Relaxed structures from a DFT study of PH3 adsorbed on Cu(100), with half a layer of Cl in fourfold hollows (c(2×2))

They can include metastable forms and reference structures, such as a clean host or a free molecule. Learned potentials proposed many of the starting structures, and made any amorphous part.

A slab (Cl8Cu64H3P), relaxed in r2SCAN+rVV10 with the first 32 atoms held:
76
Lattice="10.07 0 0 0 10.07 0 0 0 24" pbc="T T F"
Cu 1.259 1.259 5
Cu 3.776 1.259 5
Cu 6.294 1.259 5
Cu 8.811 1.259 5
Cu 1.259 3.776 5
Cu 3.776 3.776 5
Cu 6.294 3.776 5
Cu 8.811 3.776 5
Cu 1.259 6.294 5
Cu 3.776 6.294 5
Cu 6.294 6.294 5
Cu 8.811 6.294 5
Cu 1.259 8.811 5
Cu 3.776 8.811 5
Cu 6.294 8.811 5
Cu 8.811 8.811 5
Cu 0 0 6.78
Cu 2.518 0 6.78
Cu 5.035 0 6.78
Cu 7.553 0 6.78
Cu 0 2.518 6.78
Cu 2.518 2.518 6.78
Cu 5.035 2.518 6.78
Cu 7.553 2.518 6.78
Cu 0 5.035 6.78
Cu 2.518 5.035 6.78
Cu 5.035 5.035 6.78
Cu 7.553 5.035 6.78
Cu 0 7.553 6.78
Cu 2.518 7.553 6.78
Cu 5.035 7.553 6.78
Cu 7.553 7.553 6.78
Cu 1.259 1.259 8.583
Cu 3.776 1.259 8.568
Cu 6.294 1.259 8.583
Cu 8.811 1.259 8.568
Cu 1.259 3.777 8.569
Cu 3.776 3.777 8.583
Cu 6.294 3.777 8.569
Cu 8.812 3.776 8.584
Cu 1.26 6.294 8.583
Cu 3.776 6.294 8.57
Cu 6.293 6.294 8.584
Cu 8.812 6.294 8.568
Cu 1.259 8.811 8.569
Cu 3.776 8.811 8.583
Cu 6.294 8.811 8.569
Cu 8.812 8.812 8.584
Cu -0.001 0 10.366
Cu 2.517 0.001 10.365
Cu 5.035 0.001 10.365
Cu 7.552 0.001 10.366
Cu -0.001 2.518 10.366
Cu 2.517 2.517 10.364
Cu 5.036 2.517 10.365
Cu 7.552 2.517 10.366
Cu 0 5.035 10.366
Cu 2.519 5.036 10.369
Cu 5.035 5.036 10.367
Cu 7.553 5.034 10.364
Cu 0 7.553 10.366
Cu 2.519 7.552 10.369
Cu 5.035 7.552 10.367
Cu 7.553 7.553 10.364
Cl 1.255 1.259 12.02
Cl 6.296 1.259 12.021
Cl 3.776 3.765 12.014
Cl 8.808 3.776 12.02
Cl 1.25 6.294 12.01
Cl 6.299 6.294 12.02
Cl 3.776 8.823 12.014
Cl 8.808 8.812 12.02
P 4.112 6.29 14.832
H 5.063 5.254 15.018
H 5.071 7.315 15.038
H 3.714 6.278 16.196

A slab (Cl8Cu64H3P), relaxed in rev-vdW-DF2 with the first 32 atoms held:
76
Lattice="10.204 0 0 0 10.204 0 0 0 24.3192" pbc="T T F"
Cu 1.276 1.276 5.066
Cu 3.826 1.276 5.066
Cu 6.378 1.276 5.066
Cu 8.928 1.276 5.066
Cu 1.276 3.826 5.066
Cu 3.826 3.826 5.066
Cu 6.378 3.826 5.066
Cu 8.928 3.826 5.066
Cu 1.276 6.378 5.066
Cu 3.826 6.378 5.066
Cu 6.378 6.378 5.066
Cu 8.928 6.378 5.066
Cu 1.276 8.928 5.066
Cu 3.826 8.928 5.066
Cu 6.378 8.928 5.066
Cu 8.928 8.928 5.066
Cu 0 0 6.87
Cu 2.551 0 6.87
Cu 5.102 0 6.87
Cu 7.653 0 6.87
Cu 0 2.551 6.87
Cu 2.551 2.551 6.87
Cu 5.102 2.551 6.87
Cu 7.653 2.551 6.87
Cu 0 5.102 6.87
Cu 2.551 5.102 6.87
Cu 5.102 5.102 6.87
Cu 7.653 5.102 6.87
Cu 0 7.653 6.87
Cu 2.551 7.653 6.87
Cu 5.102 7.653 6.87
Cu 7.653 7.653 6.87
Cu 1.276 1.276 8.693
Cu 3.827 1.276 8.68
Cu 6.378 1.275 8.693
Cu 8.928 1.276 8.68
Cu 1.276 3.827 8.679
Cu 3.827 3.826 8.693
Cu 6.378 3.827 8.678
Cu 8.929 3.826 8.693
Cu 1.276 6.378 8.693
Cu 3.827 6.378 8.679
Cu 6.378 6.378 8.693
Cu 8.929 6.378 8.679
Cu 1.276 8.929 8.678
Cu 3.828 8.929 8.693
Cu 6.378 8.929 8.68
Cu 8.928 8.929 8.693
Cu 0.001 0.002 10.492
Cu 2.551 0.002 10.492
Cu 5.103 -0.001 10.496
Cu 7.652 -0.001 10.496
Cu 0 2.552 10.493
Cu 2.551 2.552 10.493
Cu 5.102 2.551 10.493
Cu 7.654 2.551 10.493
Cu 0.001 5.102 10.493
Cu 2.551 5.102 10.493
Cu 5.101 5.101 10.491
Cu 7.654 5.101 10.491
Cu 0.001 7.653 10.492
Cu 2.551 7.653 10.492
Cu 5.103 7.654 10.494
Cu 7.653 7.654 10.494
Cl 1.276 1.28 12.162
Cl 6.378 1.286 12.152
Cl 3.826 3.83 12.163
Cl 8.929 3.83 12.163
Cl 1.276 6.376 12.164
Cl 6.378 6.369 12.16
Cl 3.813 8.929 12.155
Cl 8.942 8.929 12.155
P 6.377 8.618 14.968
H 5.34 7.669 15.228
H 7.413 7.667 15.229
H 6.378 9.099 16.315

A slab (Cl8Cu64H3P), relaxed in vdW-DF2 with the first 32 atoms held:
76
Lattice="10.6168 0 0 0 10.6168 0 0 0 25.3032" pbc="T T F"
Cu 1.327 1.327 5.271
Cu 3.981 1.327 5.271
Cu 6.636 1.327 5.271
Cu 9.289 1.327 5.271
Cu 1.327 3.981 5.271
Cu 3.981 3.981 5.271
Cu 6.636 3.981 5.271
Cu 9.289 3.981 5.271
Cu 1.327 6.636 5.271
Cu 3.981 6.636 5.271
Cu 6.636 6.636 5.271
Cu 9.289 6.636 5.271
Cu 1.327 9.289 5.271
Cu 3.981 9.289 5.271
Cu 6.636 9.289 5.271
Cu 9.289 9.289 5.271
Cu 0 0 7.148
Cu 2.655 0 7.148
Cu 5.308 0 7.148
Cu 7.963 0 7.148
Cu 0 2.655 7.148
Cu 2.655 2.655 7.148
Cu 5.308 2.655 7.148
Cu 7.963 2.655 7.148
Cu 0 5.308 7.148
Cu 2.655 5.308 7.148
Cu 5.308 5.308 7.148
Cu 7.963 5.308 7.148
Cu 0 7.963 7.148
Cu 2.655 7.963 7.148
Cu 5.308 7.963 7.148
Cu 7.963 7.963 7.148
Cu 1.327 1.326 9.042
Cu 3.982 1.329 9.041
Cu 6.636 1.326 9.041
Cu 9.289 1.329 9.041
Cu 1.327 3.984 9.04
Cu 3.982 3.98 9.043
Cu 6.636 3.983 9.039
Cu 9.29 3.98 9.043
Cu 1.327 6.636 9.044
Cu 3.981 6.638 9.04
Cu 6.636 6.634 9.041
Cu 9.29 6.638 9.04
Cu 1.327 9.292 9.039
Cu 3.983 9.29 9.042
Cu 6.636 9.292 9.041
Cu 9.289 9.29 9.041
Cu 0.005 0.007 10.902
Cu 2.65 0.007 10.902
Cu 5.314 0.001 10.908
Cu 7.957 0.001 10.908
Cu 2.659 2.659 10.905
Cu 5.304 2.658 10.905
Cu 7.967 2.657 10.905
Cu 10.613 2.66 10.905
Cu 0.004 5.312 10.906
Cu 2.65 5.313 10.906
Cu 5.311 5.312 10.902
Cu 7.96 5.312 10.902
Cu 2.658 7.965 10.905
Cu 5.307 7.969 10.903
Cu 7.965 7.968 10.903
Cu 10.613 7.966 10.905
Cl 6.631 1.386 12.64
Cl 6.632 6.677 12.65
Cl 3.95 9.339 12.645
Cl 9.315 9.341 12.644
Cl 1.325 1.392 12.652
Cl 3.982 4.036 12.653
Cl 9.282 4.034 12.653
Cl 1.323 6.674 12.653
P 6.639 9.07 15.424
H 7.664 8.136 15.745
H 5.588 8.165 15.744
H 6.646 9.665 16.719
